Computed values

PbTi3 (space group No. 194)
functional: EAM (force field)
volume: 22.1 Å^3/atom

monoclinic BaBiO3 (space group No. 12), +4.5% shear strain between [010] and [001]
functional: SevenNet-0 (machine-learned potential)
ΔE vs. the undeformed cell: 5.212 meV atom⁻¹
shearing stress: 2.148 GPa

BaCaO6Sn2 (space group No. 123)
functional: PBE
theoretical band-gap energy: 1.02 eV

CdMg2Te4Zn (space group No. 156), P3m1 order with 20% unlike pairs
functional: PBEsol
lattice parameter along the a axis: 4.488 angstrom
lattice parameter c: 14.78 angstrom
ρ: 4.747 g cm⁻³
average nearest-neighbor distance: 2.730 angstrom

AlInP2 (space group No. 115), +1% uniaxial strain along [110], other dimensions held
functional: GFN1-xTB (tight binding)
remark: without LO-TO splitting
maximum zone-center phonon frequency (no LO-TO splitting): 359 cm^-1

Se (space group No. 152), -0.75% biaxial strain in the (0001) plane
functional: LDA
remark: doubtful: the gap is so narrow that the bands may be inverted
harmonic average of the effective mass of holes over crystal directions: 0.179 m_0
experiment: unstrained Se (trigonal, P3121): hole mass = 1.4 m_e (density-of-states)

CoIr (space group No. 166), -0.8% biaxial strain in the (11-20) plane
functional: PBEsol
out-of-plane strain normal to (11-20): 0.463 %

Cu2FeMnO4 (space group No. 15)
functional: PBE+U
volume: 10.8 Å^3/atom

NiSi4Ti (space group No. 22), at 10 GPa
functional: PBEsol
theoretical band-gap energy: 0.00 eV

MgCdCu2O4 (space group Pm), Pm order with 62% unlike pairs
functional: PBE+D3
remark: doubtful
density of states N(E) averaged over approximately E_F ± 0.4 eV: 0.517 states/eV per atom
spin polarization near the Fermi level: -38.14 %

NbRu2 (space group No. 227)
functional: PET-MAD-S 1.6 (machine-learned potential)
Voigt–Reuss–Hill shear modulus: 81.28 GPa
VRH-averaged elastic modulus E: 219.9 GPa
elastic tensor component C11: 344.6 GPa
elastic tensor component C12: 201.8 GPa
elastic tensor component C44: 88.64 GPa

Ti3SiO8 (space group C2/m), on the lattice of Sn3SiO8
functional: PBEsol
average nearest-neighbor distance: 1.930 angstrom
avg. NN distance at the Ti site (6 neighbors): 2.036 angstrom

Ge5Si9 (space group C2), +0.8% biaxial strain in the (001) plane
functional: HSE06@PBE
theoretical band-gap energy: 1.01 eV

F6InNa3 (space group No. 225), at 5 GPa
functional: MACE-MPA-0+D3(BJ) (machine-learned potential)
volume: 14.1 Å^3/atom

W2GeSi3 (space group Cm)
functional: PBEsol
formation energy from the elements: -0.33 eV atom⁻¹

RbMgF3 (space group Pm-3m), on the lattice of CsMgF3
functional: PBE
wavenumber of the lowest-lying optical phonon at the Brillouin zone centre (negative if imaginary): 111.7 cm^-1
average high-frequency dielectric constant: 2.137
orientationally averaged refractive index in the long-wavelength limit: 1.462
refractive index difference n_e − n_o: 0.000